{"formula": "monoclinic Y₂WO₆", "xc": "r²SCAN", "formation enthalpy [eV atom⁻¹]": -3.3, "lab value": "formation enthalpy = -2929 kJ/mol"}
{"formula": "N-melilite (Y₂Si₃O₃N₄)", "xc": "a fit to the RPA's screening (on r2SCAN's bands)", "inverse screening length [Å⁻¹]": 1.43}
{"formula": "Mg₄Ag₅In", "sg": "P4/mmm, no. 123", "case": "(105) slab", "xc": "r²SCAN", "γ_surf [J/m²]": 0.9}
{"formula": "Ca₃Ga₂O₆", "sg": "I4/mmm, no. 139", "case": "(102) slab", "xc": "r²SCAN", "γ_surf [J/m²]": 1.1}
{"formula": "KGd(CO₃)₂", "sg": "P3m1, no. 156", "xc": "r²SCAN", "maximum local moment m_max [μB]": 6.88, "spontaneous magnetization [T]": 0.00, "energy change from FM to the most stable non-FM ordering [meV per magnetic atom]": -1}
{"formula": "Mn5Co6Al", "sg": "P-3m1", "xc": "r²SCAN", "bulk elastic modulus [GPa]": 204}
{"formula": "LiYI₄", "sg": "P2/m, no. 10", "case": "(001) slab", "xc": "r²SCAN", "γ_surf [J/m²]": 0.0}
{"formula": "SrAl2O4", "sg": "P21", "case": "(20-1) surface", "xc": "r²SCAN", "γ_surf [J/m²]": 1.4}
{"formula": "TlBiF₄", "sg": "P2₁/m, no. 11", "case": "(100) slab", "xc": "r2SCAN+rVV10", "γ_surf [J/m²]": 0.4}
{"formula": "BaCuSF", "sg": "P4/nmm", "xc": "r2SCAN+rVV10", "net magnetization [Bohr magnetons per atom]": 0.0}
{"formula": "IrSb₂", "sg": "P2₁/c, no. 14", "xc": "r²SCAN", "formation enthalpy [eV atom⁻¹]": -0.4}
{"formula": "triclinic Sr₂V₂O₇", "case": "interstitial Li", "xc": "r²SCAN", "E_bind (single Li interstitial) [eV]": 1.06, "insertion voltage for a single Li atom [V]": 1.06, "change in cell volume induced by one extra lithium atom [Å³]": 8.5, "total magnetic moment of the cell with one extra Li atom relative to the pristine cell [μB]": 1}